Computed values

compound & space group & method & remark & hole mass in the heaviest direction [mₑ] \\
\hline
Li3Cu2Al5S10 & I-42d & r²SCAN & or more & 50 \\